Calculations on (01-12) cleavage through a layer of interstitial H in aluminum(III) oxide (R-3c) (corundum phase, H areal density 4.1 nm⁻² or 1 per in-plane primitive cell, neutral supercell, cut across a 1.35 Å interlayer spacing, O termination on both sides) with r2SCAN meta-GGA (remark: on a k-mesh that may miss the band edges) yield a calculated Eg with the two halves rigidly pulled apart by 2.2 Å of 1.85 eV. Calculations on a Zn atom (bonded to 5 O; 3.50 Å from the defect) at an O vacancy with one H 2.4 Å away (charge -1; as H on metal; the missing O was bonded to 4 Zn; the metals nearest to the vacant site are Zn at 1.6 Å, Zn at 1.6 Å, Zn at 1.8 Å, Zn at 2.3 Å and Zn at 3.2 Å) in amorphous gallium-zinc oxide (1:5 Ga:Zn) with r2SCAN meta-GGA (remark: such values missed their lab check; a learned potential made the glass; the structure isn't a minimum in HSE06; it may ionize in a larger cell; metals trap two of the electrons, and in HSE06 such forms are almost never as stable as charge +1) yield a ⁶⁷Zn C_Q of 6.7 MHz and an electric field gradient asymmetry parameter of 0.43. With r²SCAN on HSE06 geometries, we obtain for a Mn_Ga-V_N pair in wurtzite gallium mononitride (charge 0, spin 5/2, about Cs symmetry, nucleus: Ga with 4 N at 1.91 to 1.95 Å, 3.16 Å from the atom with the most spin) a nuclear quadrupole coupling constant (NQCC) of gallium-69 of -8.58 MHz and a net unpaired spin inside the atomic Voronoi polyhedron of 0.010 electrons. With DD-r²SCAN, we obtain for an Au_Si-Se_Si pair in elemental silicon-I (M_tot = 1 μ_B at q = 0, M_tot = 0 μ_B at q = -1) an ε(0/−1) − Ev of 0.98 eV and an Ec − ε(0/−1) of 0.17 eV. With harmonic transition-state theory on rev-vdW-DF2, we obtain for the fragmentation SiH3SiH2SiH2(a) → SiH2SiH2(a) + SiH3(a) on (210)-oriented HfSi with silicon termination (axis convention b < c < a) (remark: this method missed its lab check on barriers; an adsorbate has partly split; no saddle was found on the path) a log10 k_fwd (s⁻¹) at 200 °C of 9.4, a log10 k_fwd (s⁻¹) at 300 °C of 10.2 and a log10 k_fwd (s⁻¹) at 400 °C of 10.7. Calculations on an F atom (in CF; bonded to C) of reacted CF3 (split into CF (on W) and 2 × F (on W)) on bare W(110) (coverage 0.88 per nm²) with r²SCAN ΔSCF on r²SCAN+rVV10 geometries (remark: not checked against measurements; other products may be lower) yield a ΔBE(F 1s) vs. F bonded to H in HF(g) (adsorbate-free surface work function Φ added) of -4.31 eV, a F 1s BE shift, initial-state part (adsorbate-free surface WF added, reference: F bonded to H in gas-phase HF) of 0.77 eV and a F 1s BE shift due to final-state effects, referenced to F bound to H in HF vapor (WF of the adsorbate-free surface added to the BE) of -5.08 eV. Calculations on an In atom (neighbours O at 2.06, 2.15, 2.18 and 2.32 Å; H at 1.81 Å; nearest metal Zn at 3.10 Å; 1.81 Å from the defect) at an O vacancy with one H 2.5 Å away (charge -1; as H on metal; the missing O was bonded to 3 In; the metals nearest to the vacant site are In at 1.9 Å, In at 2.2 Å, In at 2.4 Å, In at 2.5 Å and Ga at 3.6 Å) in amorphous In-Ga-Zn oxide (In:Ga:Zn = 5:1:6) with r²SCAN ΔSCF (remark: not checked against measurements; a learned potential made the glass; it may ionize in a larger cell; metals trap two of the electrons, and in HSE06 such forms are almost never as stable as charge +1; includes a lasting rearrangement of the glass; without the cell's charged background, about 0.2 eV higher per unit of positive charge) yield an In 3d core-level binding energy shift relative to the In average in the defect-free film of 0.24 eV. Calculations on a 180° domain wall on (21-30) in wurtzite-type AlN containing an Al vacancy (stepped IDB* (a kink each 2½ cells), propagating through movement of those kinks, net defect charge -3, one defect in each 123 Å² of wall) with r²SCAN on r²SCAN+rVV10 geometries (remark: not checked against measurements; uncorrected for its images' field, which can attract the wall) yield an abs(E_domain 1 − E_domain 2) of the defect of 0.000 eV.